Computed values

r2SCAN predicts that a N–Cu defect pair (NO–CuZn) in wurtzite zinc(II) oxide (charge -1, C3v symmetry, atom: the defect's N, with 1 Cu and 3 Zn as neighbours) has an on-site force constant along the stiffest axis (all other atoms fixed) of 17.1 eV/Å², a middle eigenvalue of the on-site force-constant matrix with all other atoms held fixed of 17.0 eV/Å² and an on-site force constant along the softest direction (all other atoms fixed) of 16.8 eV/Å².

ωB97M-V//r2SCAN+rVV10 predicts that the ligand transfer F* + AlCl(CH3)2 → CH3* + AlFCl(CH3), which hands CH3 to a top Y atom (originally bonded to 3 O and 3 F) on fluorinated (111) facet of bixbyite Y2O3 carrying 3.1 F per square nanometre (surface area of 1.94 nm² per cell) (remark: r2SCAN+rVV10 missed its lab check on barriers; no saddle was found; the ligand ends on another atom; the reagent may bind far more strongly at the surface's O) has a forward activation barrier starting from the adsorbed reactant of 3.19 eV.

PBE0-D3(BJ)//ωB97X-D3(BJ) predicts that the gas-phase dissociative ionization e⁻ + PMe2(SiMe3) → PMe(SiMe3)⁺ (rearranged) + CH3 + 2 e⁻ (remark: not checked against measurements) has a thermochemical threshold at 0 K of 9.92 eV.

rev-vdW-DF2 predicts that the band of the O-H stretch of weakly hydrogen-bonded OH bonded to Ga (the lower in wavenumber of 2 such; 5 modes per cell) on GaN(0001) with 0.75 ML OH and 0.25 ML H2O on the top-layer Ga atoms (in-plane cell area of 1.0 nm²) (remark: the slab has an unscreened polarization field) has a mean length of the bonds involved in the stretch of 0.981 Å.